Within r2SCAN meta-GGA, tetragonal SrMgSbF (P4/nmm, tetragonal) is found to have an electric field gradient Vzz at Sr of 4.41 ×10²¹ V/m², an asymmetry parameter of the electric field gradient at Sr of 0.00, an absolute value of eQV_zz/h at the strontium nucleus of 32.5 MHz, a highest pure quadrupole resonance frequency of strontium of 5.42 MHz, an electric field gradient Vzz at Mg of -0.006 ×10²¹ V/m² and an asymmetry parameter of the electric field gradient at Mg of 0.00.